Simulation summary

At the r²SCAN level, MgCoGa2 [Pnma] shows a V/N of 15.0 Å³/atom.